According to DFT-LDA, zinc blende AlN doped with Si on 6.25% of cation sites, charge-compensated by cation vacancies on 2.08% of cation sites (unstressed, disorder represented by a single Al₄₄Si₃N₄₈ quasirandom cell) (remark: not checked against measurements) has a lattice constant a of 4.331 Å.

At the HSE06 + Boltzmann transport with a constant mean free path level, BaRu₂P₂ (space group #139) (cell and coordinates from the r²SCAN meta-GGA) (remark: not checked against measurements) shows a transverse orbital magnetoresistance Δρ/ρ (averaged over three axes, with field times mean free path at 100 T nm) of 0.39 %, a transverse orbital magnetoresistance Δρ/ρ (averaged over three axes, with field times mean free path at 1000 T nm) of 20 %, a longitudinal orbital magnetoresistance Δρ/ρ (averaged over three axes, with field times mean free path at 100 T nm) of 0.12 % and a longitudinal orbital magnetoresistance Δρ/ρ (averaged over three axes, with field times mean free path at 1000 T nm) of 4.0 %.

At the r2SCAN+rVV10 level, a freestanding (111)-oriented monoclinic Hf₀.₅Zr₀.₅O₂ (P21/c) thin film with a thickness of 5 cation layers (alternating planes of hafnium and zirconium, uptake of 1 HCl per 49 Å² cell on each face) (remark: not checked against measurements; sensitive to the arrangement of H) shows a mean bond length of O bound to 4 cations (at the face with the lower vacuum level) of 2.20 Å, a mean Bader charge of O bound to 4 cations (at the face with the lower vacuum level) of -1.34 e, a mean bond length of OH bound to 2 cations (at the face with the lower vacuum level) of 2.13 Å and a mean Bader charge of OH bound to 2 cations (at the face with the lower vacuum level) of -0.69 e.

According to harmonic transition-state theory on r2SCAN+rVV10//rev-vdW-DF2, the elementary step CH₃C* + * → CH₂C* + H* on Mo₃Si(110) with Si termination (remark: the same calculation in rev-vdW-DF2 missed its lab check on barriers) has a log10 of the forward rate constant in s⁻¹ (200 °C) of 7.4, a log10 of the forward rate constant in s⁻¹ (300 °C) of 8.2, a log10 of the forward rate constant in s⁻¹ (400 °C) of 8.8 and a log10 of the backward rate constant in s⁻¹ (300 °C, per site at unit coverages) of 10.7.